Computed values

Crystal  Space group  System  Theory  Remark  Work function [eV]
Sc₄PtNi₃ (112̄0) surface  R3̄m, no. 166  4.5 Å thick film  DFT-PBEsol  -  3.3
Nb₂Ti₃C₅ (100) surface  C2/m, no. 12  4.4 Å thick film  DFT-PBEsol  -  4.1
Mo₂IrCo (110) surface  P4/mmm, no. 123  5.7 Å thick film  MS0  -  4.5
ZrPdIn₂ (110) surface  P4/mmm, no. 123  6.8 Å thick film  DFT-r2SCAN  -  4.2
CoCu₂Al₄ (100) surface  C2/m, no. 12  12.5 Å thick film  r2SCAN+rVV10  -  4.2
Ir₃CuZn₄ (100) surface  I4/mmm, no. 139  10.5 Å thick film  DFT-PBEsol  -  5.1
ordered InSe₀.₅S₀.₅ (100) surface  P2/m, no. 10  13.9 Å thick film  optPBE-vdW  -  5.5
EuPtGe₃ (100) surface  I4mm, no. 107  8.9 Å thick film  DFT-PBEsol  -  4.2
TiSn₂Pt₂Se₁₀  -  V(Se)⁰ (next to 1 Pt and 2 Sn) in a sheet, 30-atom simulation cell  DFT-PBEsol  -  5.1
SrMg₂Ag₂Sn₂ (101̄0) surface  R3̄m, no. 166  4.1 Å thick film  DFT-HSE06  -  3.4
ZrIrSi  Pnma  (100) surface, 6.5 Å film  DFT-r2SCAN  -  4.7
Sc₂CuGa₂ (010) surface  C2/m, no. 12  6.2 Å thick film  DFT-r2SCAN  -  4.1
CaAuBi₂ (100) surface  I4/mmm, no. 139  11.7 Å thick film  DFT-r2SCAN  -  4.1
RbCuCl₃ (100) surface  I4/mcm, no. 140  10.5 Å thick film  BEEF-vdW  -  6.7
Co₂PtNi₂  -  (110) thin film, ~7 Å thick, indexed on the ordered crystal's axes, outermost Pt replaced by Pd  DFT-r2SCAN  -  4.6
PtAg₅  -  (101̄0) thin film, t_film ≈ 13 Å, surface ∥ parent {11-20}_hex  GAM  -  4.1
Sc₃As₂S (101̄0) surface  P3̄m1, no. 164  13.1 Å thick film  DFT-PBEsol  -  3.8
Sr₂Cu (110) surface  I4/mmm, no. 139  8.0 Å thick film  r2SCAN+D3(BJ)  -  2.6
L21 MgNi₂Sb (110) surface  -  8.6 Å thick film  DFT (LDA)  -  4.1
Ru₂Co₃Ni (112̄0) surface  P3m1, no. 156  7.8 Å thick film  HSEsol  doubtful  4.3
Pd₂Ni₃GeSi₃ (010) surface  Amm2, no. 38  16.1 Å thick film  vdW-DF3-opt2  -  5.0
Sc₂CoSiGe (010) surface  C2/m, no. 12  5.9 Å thick film  DFT-PBEsol  -  4.0
CuGa2Te4  I-42m  (101) surface, 5.2 Å film  DFT-r2SCAN  -  5.4
Ca₂CuO₂Cl₂ (100) surface  I4/mmm, no. 139  9.6 Å thick film  DFT-PBEsol  doubtful  4.6
Sc₂ZrGa₂ (101) surface  P4/mbm, no. 127  12.3 Å thick film  DFT-PBEsol  -  3.5
Mg₃YSc₃ (0001) surface  P6₃/m, no. 176  13.1 Å thick film  OFR2  -  3.7
Hf₄Fe  -  (100) thin film, ≈12 Å thick, Hf → Sc substitution at the outermost Hf sites  DFT-r2SCAN  -  3.4
RuIr₃ (101̄1) surface  P6₃/mmc, no. 194  9.6 Å thick film  DFT (LDA)  -  5.2
Hf₅CN₄ (110) surface  C2/m, no. 12  6.0 Å thick film  DFT (LDA)  -  3.3
NbW4S5Se5  Cm  sheet, 2 layers  rev-vdW-DF2  doubtful  5.7
MnGaGe  I4/mmm  (100) surface, 7.8 Å film  HSE12s  -  4.2
LaCu2  I41/amd  (110) surface, 12.7 Å film  DFT-PBEsol  -  3.2